First-principles data

r2SCAN+rVV10 gives a surface Mg atom (bonded to 5 O, and to N of the adsorbate; 0.1 Å above the adsorbate-free surface's top heavy atom; one of 3 alike) beside intact adsorbed Zr(NEtMe)4 on bare MgO (100) substrate (coverage 0.71 per nm²) a d$_{min}$(Mg–O) of 2.07 angstrom, a longest Mg-O bond distance of 2.20 angstrom and a bond length between surface Mg and adsorbate N of 2.47 angstrom.